DFT results

compound, system, functional, remark, enthalpy at 298 K relative to the separated reactants [kJ/mol]
the reactant complex of the gas-phase reaction Zr(N(CH3)2)4 + SiH3NHSiH3 → Zr(N(SiH3)2)(N(CH3)2)3 + HN(CH3)2, singlet; second reactant: a molecular model of an imide bridge; surface modeled: silicon nitride, r2SCAN-D4//ωB97X-D3(BJ), not checked against measurements, -32.6
reactant complex of the gas-phase ligand exchange Rh(C2H4)2(acac) + AlH3 → RhH(C2H4)2 + AlH2(acac), singlet; acac: acetylacetonate, PBE0-D3(BJ)//ωB97X-D3(BJ), not checked against measurements, -79.7
the product complex of the gas-phase ligand exchange TaI5 + Al(C2H5)3 → Ta(C2H5)I4 + Al(C2H5)2I, singlet, r2SCAN-D4//ωB97X-D3(BJ), not checked against measurements, -90.9
MoO2Br2···Si(OOH)(OSiH3)3 precursor complex en route to MoO(OOSi(OSiH3)3)(OH)Br2 in the gas phase, singlet; second reactant: a molecular model of a hydroperoxide; surface modeled: silica, PW6B95-D3(BJ)//ωB97X-D3(BJ), not checked against measurements, -51.5
product complex of the gas-phase ligand exchange Cu(acac)2 + Zn(C2H5)2 → Cu(C2H5)(acac) + Zn(C2H5)(acac), doublet; acac: acetylacetonate, ωB97M-V//ωB97X-D3(BJ), not checked against measurements, -68.3
an intermediate of the gas-phase ligand exchange Ga(CH3)3 + AlI3 → Ga(CH3)2I + Al(CH3)I2, "singlet, with both the old and the new bonds", PW6B95-D3(BJ)//ωB97X-D3(BJ), not checked against measurements, -93.3
reactant complex of the gas-phase ligand exchange Ni(tmeda)Cl2 + BH3 → NiH(tmeda)Cl + BH2Cl, triplet; tmeda: tetramethylethylenediamine, ωB97M-V//ωB97X-D3(BJ), not checked against measurements, -59.4
product complex of the gas-phase protolysis Sc(N(CH3)2)3 + HCl → Sc(N(CH3)2)2Cl + HN(CH3)2, singlet state, ωB97M-V//ωB97X-D3(BJ), not checked against measurements, -263.0